Calculated properties

DD-PBE0 on HSE06 geometries run on HfO2 (Pca21), F_O-Sc_Hf pair, charge +1, spin 1/2, on the O site with 3 Hf at a mean 2.10 Å, about C1 symmetry, nucleus: Hf with 7 O at 2.09 to 2.21 Å, 2.14 Å from the atom with the most spin (remark: a lower, rearranged state exists; the electron may be partly the host's own) finished: net unpaired spin inside the atomic Voronoi polyhedron = -0.012 electrons
r2SCAN on HSE06 geometries run on zinc-blende InP (F-43m), Se on P's site next to a vacancy of In, charge -1, spin 1/2, about Cs symmetry, nucleus: P with 4 In at 2.56 to 2.57 Å, 4.05 Å from the atom with the most spin finished: net unpaired spin inside the atomic Voronoi polyhedron = 0.041 electrons
r2SCAN on HSE06 geometries run on m-ZrO2, C_O-Cl_O pair, charge 0, spin 1/2, on the O site with 4 Zr at a mean 2.21 Å and the O site with 3 Zr at a mean 2.09 Å, about C1 symmetry, nucleus: O with 3 Zr at 2.04 to 2.18 Å, 4.27 Å from the atom with the most spin (remark: this charge is never the stable one) finished: net unpaired spin inside the atomic Voronoi polyhedron = 0.015 electrons
r2SCAN on HSE06 geometries run on 3C-SiC (F-43m), P_Si-v_C pair, 3C polytype, charge 0, spin 1/2, about Cs symmetry, nucleus: C with 4 Si at 1.87 to 1.88 Å, 1.87 Å from the atom with the most spin finished: net unpaired spin inside the atomic Voronoi polyhedron = 0.039 electrons
DD-PBE0 on HSE06 geometries run on hexagonal La2O3 (P-3m1), Al on La's site next to F on O's site, charge 0, spin 1/2, on the O site with 6 La at a mean 2.73 Å, about C1 symmetry, nucleus: La with 7 O at 2.33 to 2.74 Å, 6.68 Å from the atom with the most spin (remark: the cell is far too small for this state) finished: net unpaired spin inside the atomic Voronoi polyhedron = 0.005 electrons
HSE06 run on alpha-Al2O3 (R-3c), interstitial Rh, charge 0, spin 1/2, about C1 symmetry, nucleus: Rh with 5 O at 2.03 to 2.41 Å and 1 Al at 2.16 Å, part of the defect and with the most spin finished: net unpaired spin inside the atomic Voronoi polyhedron = 0.810 electrons, Ns↑ − Ns↓ in the atom's PAW sphere = -0.003 electrons, p contribution to the site's PAW-sphere spin magnetisation = 0.004 electrons, Nd↑ − Nd↓ in the atom's PAW sphere = 0.798 electrons
DD-PBE0 on HSE06 geometries run on ordered Hf0.5Zr0.5O2 (Pc), Al_Hf-W_Hf pair, polar orthorhombic phase, Hf and Zr in alternate (001) planes, charge 0, spin 1/2, about C1 symmetry, nucleus: Zr with 7 O at 2.06 to 2.27 Å, 3.39 Å from the atom with the most spin finished: net unpaired spin inside the atomic Voronoi polyhedron = 0.007 electrons
HSE06 run on Si, Bi_Si-v_Si pair, charge 0, spin 1/2, about Cs symmetry, nucleus: Bi with 3 Si at 2.71 Å, part of the defect, 3.35 Å from the atom with the most spin (remark: the ground state is unsure; may be spin-contaminated) finished: net unpaired spin inside the atomic Voronoi polyhedron = 0.011 electrons, Ns↑ − Ns↓ in the atom's PAW sphere = 0.015 electrons, p contribution to the site's PAW-sphere spin magnetisation = -0.017 electrons, Nd↑ − Nd↓ in the atom's PAW sphere = 0.007 electrons
r2SCAN on HSE06 geometries run on wurtzite AlN (P63mc), K on Al's site, charge +1, spin 3/2, about C3v symmetry, nucleus: Al with 4 N at 1.86 to 1.89 Å, 1.89 Å from the atom with the most spin, mean of 6 alike (remark: a state with opposed spins is lower; the ground state is unsure) finished: net unpaired spin inside the atomic Voronoi polyhedron = -0.005 electrons
PBEsol on HSE06 geometries run on GaP, Te_P-H_i pair, charge +1, spin 1/2, about Cs symmetry, nucleus: P with 1 H at 1.50 Å and 4 Ga at 2.36 to 2.62 Å, 2.62 Å from the atom with the most spin (remark: this charge is never the stable one) finished: net unpaired spin inside the atomic Voronoi polyhedron = 0.094 electrons
PBEsol on HSE06 geometries run on beta-Si3N4, Si_N-Ti_Si pair, charge 0, spin 1/2, on the N site with 3 Si at a mean 1.73 Å, about Cs symmetry, nucleus: Si with 3 N at 1.85 to 1.99 Å, part of the defect, 2.64 Å from the atom with the most spin finished: net unpaired spin inside the atomic Voronoi polyhedron = 0.019 electrons
DD-PBE0 on HSE06 geometries run on Ge, Mn_Ge, at the measured lattice, charge -1, spin 2, about Cs symmetry, nucleus: Ge with 3 Ge at 2.43 to 2.44 Å and 1 Mn at 2.46 Å, 2.46 Å from the atom with the most spin finished: net unpaired spin inside the atomic Voronoi polyhedron = 0.004 electrons